ωB97M-V//r²SCAN+rVV10 run on MoCl5 on GaN(0001) with the top Ga atoms 75% OH- and 25% H2O-covered, coverage 0.95 per nm², reacted: split into MoOCl4 (with O from the surface, unbound) and Cl (on Ga), 1 Mo-Cl bond opened (remark: not checked against measurements; the slab has an unscreened polarization field; the surface is metastable, as it has a lower form; other products may be lower) finished: energy change on reactive adsorption of the gas-phase molecule (negative if exothermic) = -2.71 eV